{"compound": "monoclinic hafnium(IV) oxide", "space_group": "P2₁/c, no. 14", "system": "substitutional Os on the Hf site, lowest-energy configuration for each charge state", "method": "DD-r2SCAN", "remark": "the supercell may bias an open shell's anisotropy; not checked against measurements", "sensitivity of the defect formation energy to biaxial tensile strain in the (001) plane, charge state -1, electron chemical potential at the VBM [meV/%]": 12, "∂E_form/∂ε for [100] uniaxial loading with free lateral relaxation, tensile strain positive, charge -1, Fermi energy at the VBM [meV/%]": -62}
{"compound": "indium gallium zinc oxide (InGaZnO₄)", "space_group": "P2/m, no. 10", "system": "substitutional vanadium on the Ga site, chemically ordered cations, lowest-energy relaxed structure in each charge state", "method": "HSE06 hybrid DFT", "remark": "the supercell may bias an open shell's anisotropy; not checked against measurements", "sensitivity of the defect formation energy to biaxial tensile strain in the (001) plane, charge state +1, electron chemical potential at the VBM [meV/%]": 77, "∂E_form/∂ε for [100] uniaxial loading with free lateral relaxation, tensile strain positive, charge +1, Fermi energy at the VBM [meV/%]": 14}